Simulation summary

low-density non-crystalline InGaZnO4 (mass density 5.53 g/cm³), O atom (bonded to 1 In, 1 Ga and 1 Zn; 3.14 Å from the defect) at an O vacancy holding one H (charge -1; as H on metal; the missing O was bonded to 2 In, 1 Ga and 1 Zn; nearest metals Zn at 1.9 Å, Ga at 2.0 Å, In at 2.6 Å, In at 2.8 Å and Ga at 3.2 Å) | DFT (r2SCAN) (remark: such values missed their lab check; a learned potential made the glass; metals trap two of the electrons, and in HSE06 such forms are almost never as stable as charge +1) | ¹⁷O QCC (C_Q): 5.67 MHz | electric-field-gradient (EFG) asymmetry η: 0.17